Within mBEEF, TiNbN₂ (P4/mmm, tetragonal) ((001) plane strained biaxially by +1.6%) is found to have a DOS within ~0.2 eV of E_F of 0.468 states/eV per atom, an average band velocity magnitude at E_F of 7.843 10⁵ m/s and an average in-plane stress (tensile positive) of 10.52 GPa.